Calculated properties

r2SCAN run on Ti2V3Cr (R-3m) finished: reflectance (450 nm) = 58 %, reflectance (550 nm) = 62 %, reflectance (633 nm) = 63 %, reflectance (650 nm) = 63 %
r2SCAN run on tetragonal Au₂Pd₅Mg (I4/mmm, #139) finished: reflectance (450 nm) = 52 %, reflectance (550 nm) = 59 %, reflectance (633 nm) = 65 %, reflectance (650 nm) = 66 %
r2SCAN run on tetragonal Zn₃Ni₄V (P4/mmm, #123) finished: reflectance (450 nm) = 51 %, reflectance (550 nm) = 60 %, reflectance (633 nm) = 62 %, reflectance (650 nm) = 63 %
r2SCAN run on orthorhombic Ga₂AuAgSr (Imm2, #44) finished: reflectance (450 nm) = 67 %, reflectance (550 nm) = 67 %, reflectance (633 nm) = 66 %, reflectance (650 nm) = 65 %